Calculated properties

r2SCAN predicts that SrSi₇P₁₀ [P1, #1] (remark: without LO-TO splitting) has a top zone-centre optical mode of 523 1/cm.